α-quartz SiO2(0001) with 9.7 geminal silanols per nm², surface O atom (bonded to H, and to F of the adsorbate; donating an H bond to O; 1.6 Å above the adsorbate-free surface's top heavy atom) beside reacted F2 (split into FHO (with OH from the slab, with no bond to the surface) and F (on Si)), coverage 0.70 per nm² by r2SCAN on r2SCAN+rVV10 geometries (remark: other products may be lower) → Bader atomic charge q(O) in the electronic ground state -0.48 e
hydroxylated wurtzite ZnO(0001) (5.6 bridging OH/nm²), surface O atom (bonded to 2 H and Zn; donating 2 H bonds to O; 0.6 Å above the adsorbate-free surface's top heavy atom) beside reacted BCl3 (split into BCl (on O) and 2 × Cl (on Zn)), surface coverage 0.92 nm⁻² by r2SCAN on r2SCAN+rVV10 geometries (remark: the slab has an unscreened polarization field; other products may be lower) → Bader atomic charge q(O) in the electronic ground state -1.35 e, net Bader charge of the core-ionized oxygen atom, core-hole charge included -0.89 e
fluorinated (-111) face of monoclinic-phase HfO$_2$ carrying 18.3 fluorine atoms per square nanometer, surface O atom (bonded to 3 Hf; 3.2 Å below the adsorbate-free surface's top heavy atom) beside intact adsorbed SiMe2(NMe2)2, surface coverage 0.76 nm⁻² by r2SCAN on r2SCAN+rVV10 geometries (remark: the surface is metastable, as it has a lower form; a bond of the surface opens) → Bader atomic charge q(O) in the electronic ground state -1.27 e, net Bader charge of the core-ionized oxygen atom, core-hole charge included -0.77 e
0.25 ML O(fcc)/Ir(111)-(2×2), O atom (in O2; bonded to O, and to 2 Ir of the surface) of reacted O3 (split into O2 (on Ir) and O (on Ir)), surface coverage 0.98 nm⁻² by r2SCAN on r2SCAN+rVV10 geometries (remark: other products may be lower) → Bader atomic charge q(O) in the electronic ground state -0.38 e, net Bader charge of the core-ionized oxygen atom, core-hole charge included -0.33 e, adsorbate Bader electron gain in the core-hole state (overstates charge transfer) 0.87
bare hexagonal La$_2$O$_3$(0001) surface, surface O atom (bonded to 4 La; 1.0 Å below the adsorbate-free surface's top heavy atom) beside the adsorbed product of the step Hf(NMe2)4 → Hf(NMe2)3* + NMe2*, surface coverage 0.83 nm⁻² by r2SCAN on r2SCAN+rVV10 geometries (remark: the product may have lower forms; a little less sure, as it converged slowly) → net Bader charge of the core-ionized oxygen atom, core-hole charge included -0.84 e
bare C54-TiSi2(001), O atom (bonded to C, and to Ti of the surface) of intact adsorbed CoCp(CO)2, coverage 0.64 per nm² by r2SCAN on r2SCAN+rVV10 geometries (remark: the thin slab distorts; the surface is metastable, as it has a lower form; at best metastable, as a reacted form is lower; a bond of the surface opens) → Bader atomic charge q(O) in the electronic ground state -1.19 e, net Bader charge of the core-ionized oxygen atom, core-hole charge included -0.78 e, adsorbate Bader electron gain in the core-hole state (overstates charge transfer) 0.88
amorphous Al2O3 with 7.2 OH per nm², surface O atom (bonded to 3 Al; accepting an H bond from O; 2.9 Å below the adsorbate-free surface's top heavy atom) beside reacted SiHCl3 (split into Cl2H2OSi (with OH from the slab, with no bond to the surface) and Cl (on Al)), coverage 0.90 per nm² by r2SCAN on r2SCAN+rVV10 geometries (remark: one small patch, and a learned potential made the glass; the surface is metastable, as it has a lower form; other products may be lower) → Bader atomic charge q(O) in the electronic ground state -1.64 e, net Bader charge of the core-ionized oxygen atom, core-hole charge included -0.94 e
OH-terminated m-ZrO$_2$(-111) (4.5 bridging OH nm⁻²), surface O atom (bonded to H, and to Cl of the adsorbate; donating an H bond to O; 1.2 Å above the adsorbate-free surface's top heavy atom) beside reacted Cl2 (split into Cl (on Zr) and ClHO (with OH from the slab, on Zr)), surface coverage 0.75 nm⁻² by r2SCAN on r2SCAN+rVV10 geometries (remark: other products may be lower; less sure, as electrons probably drifted into a level that the hole pulls down) → net Bader charge of the core-ionized oxygen atom, core-hole charge included -0.61 e